When O on 2 ML Sc/Hf(0001) is calculated with the mean of r2SCAN and BEEF-vdW, the O adsorption energy at 1/4 ML is -6.29 eV, the O adsorption energy from 1/4 to 1/2 ML is -6.29 eV and the energy of swapping the top two layers under oxygen is 0.00 eV/atom. When oxygen on Os(0001) is calculated with RPA (GPAW), the O adsorption energy at 1/4 ML is -2.49 eV, the O adsorption energy from 1/4 to 1/2 ML is -2.25 eV and the O adsorption energy from 1/2 to 1 ML is -1.51 eV. We ran r2SCAN (VASP) on oxygen chemisorbed on a one-atom-thick aluminum overlayer on the (110) face of tungsten and found that its O adsorption energy at 1/4 ML is -4.89 eV and its O adsorption energy from 1/4 to 1/2 ML is -4.17 eV. When oxygen on -2.5%-strained Co_ML/Cu/Rh(111) is calculated with the mean of r2SCAN and BEEF-vdW, the O adsorption energy at 1/4 ML is -3.16 eV and the energy of swapping the top two layers under oxygen is 0.34 eV/atom. We ran the mean of r2SCAN and BEEF-vdW on oxygen on Ru(0001) at +2% strain and found that its O adsorption energy at 1/4 ML is -3.00 eV, its O adsorption energy from 1/4 to 1/2 ML is -2.31 eV, its O adsorption energy from 1/2 to 1 ML is -1.82 eV, its change in work function at 1/4 ML is 0.25 eV, its upright O vibration at 1/4 ML is 459 cm⁻¹ and its energy of swapping the top two layers under oxygen is 0.00 eV/atom. When O_ads on Ir(111) covered with one monolayer of Re (strain = +2%) is calculated with HSE06 (our DFT code, free layers: 2, k points: 12, layers: 4, vacuum ang: 20), the O adsorption energy at 1/4 ML is -3.68 eV and the change in work function at 1/4 ML is -0.07 eV. When O on Co(0001) under +0.5% strain is calculated with the mean of r2SCAN and BEEF-vdW, the O adsorption energy at 1/4 ML is -2.62 eV and the energy of swapping the top two layers under oxygen is 0.00 eV/atom. When oxygen on Re(0001) is calculated with the mean of r2SCAN and BEEF-vdW, the O adsorption energy at 1/4 ML is -3.56 eV, the O adsorption energy from 1/4 to 1/2 ML is -3.42 eV, the O adsorption energy from 1/2 to 1 ML is -2.99 eV, the change in work function at 1/4 ML is 0.15 eV, the upright O vibration at 1/4 ML is 538 cm⁻¹ and the energy of swapping the top two layers under oxygen is 0.00 eV/atom. We ran r2SCAN (VASP) on oxygen chemisorbed on a one-atom-thick zinc overlayer on the (0001) face of rhenium and found that its O adsorption energy at 1/4 ML is -2.26 eV and its change in work function at 1/4 ML is 0.49 eV. We ran the mean of r2SCAN and BEEF-vdW on oxygen chemisorbed on a one-atom-thick aluminum overlayer on the (110) face of molybdenum and found that its O adsorption energy at 1/4 ML is -4.44 eV, its O adsorption energy from 1/4 to 1/2 ML is -4.38 eV, its O adsorption energy from 1/2 to 1 ML is -4.94 eV, its change in work function at 1/4 ML is 0.06 eV, its upright O vibration at 1/4 ML is 449 cm⁻¹ and its energy of swapping the top two layers under oxygen is 0.79 eV/atom. We ran the mean of r2SCAN and BEEF-vdW on O on Os/Rh/Os(0001) (ε = +4%) and found that its O adsorption energy at 1/4 ML is -3.13 eV, its upright O vibration at 1/4 ML is 443 cm⁻¹ and its energy of swapping the top two layers under oxygen is -0.17 eV/atom. We ran the mean of r2SCAN and BEEF-vdW on O_ads on Ir(111) covered with one monolayer of Rh (strain = +2%) and found that its O adsorption energy at 1/4 ML is -2.05 eV, its change in work function at 1/4 ML is 0.41 eV and its energy of swapping the top two layers under oxygen is 0.18 eV/atom. We ran the mean of r2SCAN and BEEF-vdW on O on Al(111) under -4.9% strain and found that its O adsorption energy at 1/4 ML is -4.35 eV, its O adsorption energy from 1/4 to 1/2 ML is -4.32 eV, its O adsorption energy from 1/2 to 1 ML is -4.57 eV, its change in work function at 1/4 ML is 0.09 eV and its energy of swapping the top two layers under oxygen is 0.00 eV/atom. We ran RPA (VASP, free layers: 2, k points: 16, layers: 4) on oxygen on Cu(111) at +5% strain and found that its O adsorption energy at 1/4 ML is -1.86 eV. When oxygen chemisorbed on a one-atom-thick technetium overlayer on the (111) face of iridium is calculated with the mean of r2SCAN and BEEF-vdW, the O adsorption energy at 1/4 ML is -3.74 eV, the O adsorption energy from 1/4 to 1/2 ML is -3.42 eV, the O adsorption energy from 1/2 to 1 ML is -3.01 eV, the change in work function at 1/4 ML is 0.01 eV, the upright O vibration at 1/4 ML is 504 cm⁻¹ and the energy of swapping the top two layers under oxygen is 0.45 eV/atom. When oxygen chemisorbed on a one-atom-thick technetium overlayer on the (0001) face of osmium is calculated with r2SCAN (VASP, free layers: 2, k points: 12, layers: 6, spin orbit: False), the O adsorption energy at 1/4 ML is -3.92 eV and the upright O vibration at 1/4 ML is 523 cm⁻¹. We ran HSE06 (VASP, free layers: 2, k points: 12, layers: 4) on oxygen on a monolayer of Rh on Pt(111) at -1.3% strain and found that its O adsorption energy at 1/4 ML is -2.66 eV and its change in work function at 1/4 ML is 0.68 eV. We ran r2SCAN (VASP, four layers) on oxygen chemisorbed on a one-atom-thick ruthenium overlayer on the (111) face of iridium and found that its O adsorption energy at 1/4 ML is -3.06 eV. When oxygen on +1.6%-strained Rh_ML/Ru/Ag(111) is calculated with the mean of r2SCAN and BEEF-vdW, the O adsorption energy at 1/4 ML is -2.11 eV, the O adsorption energy from 1/4 to 1/2 ML is -1.94 eV, the O adsorption energy from 1/2 to 1 ML is -0.9 eV, the change in work function at 1/4 ML is 0.86 eV, the upright O vibration at 1/4 ML is 414 cm⁻¹ and the energy of swapping the top two layers under oxygen is 0.22 eV/atom.